First-principles data

r2SCAN+rVV10 run on clean Ge(111)-2×2 with adatoms, reaction PH2C(CH3)3(g) → PHC(CH3)3* + H* (dissociative adsorption; PHC(CH3)3 goes to the Ge rest atom and H to the Ge adatom) at an adatom and the nearest rest atom (bare Ge and bare Ge), 1.66 nm² cell finished: transition-state interatomic distance of the P–Ge bond made in the reaction = 2.39 Å, transition-state interatomic distance of the H–Ge bond made in the reaction = 1.75 Å, transition-state interatomic distance of the P–H bond broken in the reaction = 1.83 Å, lower bound on ν_imag at the transition state = 742 cm^-1